Computed values

Q: What does DFT-r2SCAN give for FeCo5Ir6 (P2/m)?
A: The plasma frequency is 4.47 eV, the rms Fermi velocity is 3.62 ×10⁵ m/s, the resistivity times mean free path is 10.1 ×10⁻¹⁶ Ω m², the lowest plasma frequency is 3.78 eV, the highest plasma frequency is 4.84 eV and the resistivity times mean free path along best axis is 8.65 ×10⁻¹⁶ Ω m².